First-principles data

1. LaGaSe2 (Pm), (11-1) surface: DFT-r2SCAN surface energy γ 0.56 J/m^2
2. Zn₃Al₂Te₆ (zinc aluminum telluride) (C2), (211̄) slab: DFT-r2SCAN surface energy γ 0.38 J/m^2
3. ScGe (Cmcm): isotropic Eliashberg theory in r2SCAN Tc (iso. Eliashberg, r2SCAN, incl. any SOC correction) 0.0 K
4. silinaite (NaLiSi₂O₅·2H₂O): DFT-r2SCAN calculated band gap Eg 5.73 eV
5. BiScO4 (Cmmm): DFT-HSE06 calculated min. direct gap 1.73 eV
6. C49 ZrSi₂, (111) slab: DFT-r2SCAN workfunction 4.00 eV [experimental value: ZrSi2 (Cmcm): work function = 4.1 eV]
7. CaZnGa₄ intermetallic (P6/mmm): DFT-r2SCAN net spin moment 0.00 μ_B/atom
8. Sc₄CSb₂ (I4/mmm), (001) slab: DFT-r2SCAN workfunction 2.99 eV
9. Y₃Pt₄Ge₆ (yttrium platinum germanide) (P2₁/m): DFT-r2SCAN crystal density 9.96 g/cm³, E_hull (compound itself excluded from the hull) 0 meV per atom, cohesive energy 5.43 eV per atom, total density of states (TDOS) at EF 0.34 per eV per atom
10. ordered Mg₀.₈Zn₀.₂Se (R3m): strained cells' levels (r2SCAN, without spin-orbit coupling) deformation potential constant for holes 2.3 eV
11. LaTi4N6 (Cmcm): DFT-r2SCAN formation energy from the elements -1.74 eV per atom
12. YCuTe₂ (yttrium copper telluride) (P2/m): DFT-r2SCAN crystal density 6.04 g/cm³, E_hull (compound itself excluded from the hull) 25 meV per atom, cohesive energy 4.20 eV per atom